Calculated properties

We ran DFT-HSE06 on ReTl₂Cl₂Br₄ [No. 12] (remark: not the ground state) and found that its calculated band-gap energy is 2.34 eV. We ran DFT-HSE06 on Te substituting for Se in Bi2O2Se [I4/mmm] (20% Te) and found that its calculated widest gap in the density of states around EF is 0.953 eV and its calculated HOMO-LUMO gap is 0.953 eV.